Calculations on face-centered cubic columbium with GFN1-xTB (tight binding) yield a ΔE vs. BCC of 158.5 meV/atom.
With DFT-LDA, we obtain for zirconium (Ibam, No. 72) (remark: doubtful: it includes the strain energy of another functional's geometry) a ΔE vs. BCC of -45.85 meV/atom.
With PET-OMat-S (machine-learned potential), we obtain for elemental tantalum (Fm-3m, No. 225) a ΔE vs. BCC of 248.7 meV/atom.
Calculations on fcc elemental potassium with TPSS (remark: doubtful: it includes the strain energy of another functional's geometry) yield a ΔE vs. BCC of 1.66 meV/atom.